β-Si3N4(0001) functionalized with NH2 at 6.0/nm² and NH at 6.0/nm², band of the antisymmetric N-H stretch of weakly hydrogen-bonded NH2 bonded to Si (5 modes per cell) at the reacting site after the step N-H* + MoF6 → N-MoF5* + HF, 1.5 nm² cell
functional: r2SCAN+rVV10
remark: such values missed their lab check in r2SCAN+rVV10; other bonds also changed, which the equation doesn't show; the product may have lower forms
mean harmonic wavenumber weighted by IR intensity: 3609 cm-1
harmonic vibrational frequency upon H-to-D isotopic substitution: 2659 cm-1

Si(001)-(2×1) surface terminated with hydrogen except at the reaction site, band of the Si-C stretch of CH3 bonded to Si (one mode per cell) at the reacting site after the step SiH3CH3(g) → SiH3* + CH3* (at the two atoms of one dimer (bare Si and bare Ge)), 2.4 nm² cell
functional: rev-vdW-DF2
remark: the product may have lower forms
harmonic vibrational frequency: 669 cm-1

α-cristobalite SiO2(101) with 4.9 single silanols per nm², band of the Zn-C stretch of CH2 bonded to C and Zn (one mode per cell) at the reacting site after the step O-SiMe3* + ZnEt2 → O-ZnEt* + SiMe3Et (earlier: SiMe3(NMe2) binds at O-H and loses NMe2 as HNMe2), 1.6 nm² cell
functional: r2SCAN+rVV10
remark: such values missed their lab check in r2SCAN+rVV10; the product may have lower forms; less sure, as it couples to atoms that were held
harmonic vibrational frequency: 520 cm-1
harmonic vibrational frequency upon H-to-D isotopic substitution: 480 cm-1

alpha-SnO (P4/nmm), F on O's site next to interstitial H, charge 0, C2 but nearly C2v symmetry, local vibrational mode: the highest of 3
functional: HSE06 at r2SCAN's lattice
harmonic frequency: 1396 cm-1

m-HfO2, substitutional La impurity at the Hf site neighboring a substitutional Si impurity at the Hf site, charge -1, C1 symmetry, local vibrational mode: the 2nd highest of 3
functional: r²SCAN
remark: its lab check passed, but had no case like this; the structure may be metastable in r2SCAN
harmonic frequency: 884 cm-1
harmonic frequency with the defect's ²⁸Si replaced by ³⁰Si: 876 cm-1
¹⁸O-labelled mode wavenumber in the harmonic approximation (label replacing one ¹⁶O at 1.66 Å from the Si of the defect): 866 cm-1

bare Mo(110), band of the C-H stretch of CH3 bonded to N (the higher in wavenumber of 2 such; 2 modes per cell) at the reacting site before the step NMe2* → MeN=CH2* + H* (earlier: NMe2 is adsorbed alone), 1.1 nm² cell
functional: r2SCAN+rVV10
remark: such values missed their lab check in r2SCAN+rVV10
mean harmonic wavenumber weighted by IR intensity: 2980 cm-1
anharmonic wavenumber estimated from a Morse potential: 2827 cm-1
harmonic vibrational frequency upon H-to-D isotopic substitution: 2186 cm-1

bare (0001)-oriented Ru, band of the bend of CH bonded to two C and Ru (mixed with the C-C stretch of CH bonded to two C and Ru; bend of CH bonded to two C and two Ru; the 3rd highest in wavenumber of 6 such; 2 modes per cell) at the reacting site before the step C5H5* → C5H4* + H* (earlier: Cp is adsorbed alone), 1.0 nm² cell
functional: rev-vdW-DF2
remark: such values missed their lab check in r2SCAN+rVV10
mean harmonic wavenumber weighted by IR intensity: 1025 cm-1

4H-SiC (P63mc), substitutional Mg impurity at the Si site neighboring a substitutional vanadium impurity at the Si site, 4H polytype, charge +1, Cs symmetry, local vibrational mode: the 2nd highest of 4, mostly of atoms other than the defect's Mg, in a phonon gap
functional: RPBE at r2SCAN's lattice
remark: its lab check passed, but had no case like this
harmonic frequency: 655 cm-1

wurtzite ZnO (P63mc), Cu on Zn's site next to interstitial Li, charge 0, Cs symmetry, local vibrational mode: the 2nd highest of 7
functional: RPBE at r2SCAN's lattice
remark: its lab check passed, but had no case like this
harmonic frequency: 670 cm-1

amorphous InGaZnO4 with 6.9 OH per nm², band of the W-O stretch of O bonded to Ga and W (mixed with the Ga-O stretch of O bonded to Ga and W; one mode per cell) at the reacting site after the step O-H* + WF6 → O-WF5* + HF, 1.2 nm² cell
functional: r2SCAN+rVV10
remark: such values missed their lab check in r2SCAN+rVV10; one small patch, and a learned potential made the glass; the product may have lower forms
harmonic vibrational frequency: 873 cm-1
harmonic vibrational frequency upon H-to-D isotopic substitution: 875 cm-1

wurtzite AlN (P63mc), B on Al's site next to C on N's site, charge +2, Cs symmetry, local vibrational mode: the highest of 2, shared by the defect's B and C
functional: HSE06 at r2SCAN's lattice
harmonic frequency: 1202 cm-1

Si0.5Ge0.5(100), with OH on each dimer's Si and H on its Ge, on alternate sides of the row, band of the Ge-H stretch of GeH bonded to Ge and two Si (one mode per cell) at the reacting site after the step O-H* + MoO2Cl2 → O-MoO2Cl* + HCl, 1.2 nm² cell
functional: r2SCAN+rVV10
remark: one random arrangement of the alloy; the product may have lower forms
harmonic vibrational frequency: 2100 cm-1
anharmonic wavenumber estimated from a Morse potential: 2022 cm-1
harmonic vibrational frequency upon H-to-D isotopic substitution: 1495 cm-1